First-principles data

pristine (-111) facet of monoclinic-phase ZrO₂, ordered monolayer of the amine C6H7N (R-NH2 → RNH2*, R = phenyl), areal density 2.25 nm⁻², 1-molecule supercell by rev-vdW-DF2 => mean number of adsorbate–substrate bonds 1 per molecule, adsorbate nitrogen to surface zirconium bond length 2.45 Å
bare tetragonal SrTiO3(001), SrO-ended, ordered monolayer of the carboxylic acid C7H6O2 (R-COOH → RCOO* + H*, R = phenyl, H* on a surface anion), areal density 3.3 nm⁻², 1-molecule supercell by rev-vdW-DF2 => mean number of adsorbate–substrate bonds 4 per molecule, average O–Sr bond length (molecule–surface) 2.69 Å
clean θ-TaN(0001) (Ta-terminated), ordered monolayer of the thiol C6H6S (R-SH → RS* + ½ H2, R = phenyl), areal density 4.48 nm⁻², 2-molecule supercell by rev-vdW-DF2 (remark: a ring has leant over, and binds through its carbons) => mean number of adsorbate–substrate bonds 9 per molecule, average C–Ta bond length (molecule–surface) 2.50 Å, average S–Ta bond length (molecule–surface) 2.48 Å
OH-saturated 4H-SiC(0001), each outermost Si carrying one OH, ordered monolayer of the aminosilane C11H19NSi (O-H* + R-SiMe2(NMe2) → O-SiMe2R* + HNMe2, R = benzyl), areal density 3.05 nm⁻², 2-molecule supercell by rev-vdW-DF2 (remark: on the hexagonally stacked one of this polytype's two terraces) => mean number of adsorbate–substrate bonds 1 per molecule, average Si–O bond length (molecule–surface) 1.68 Å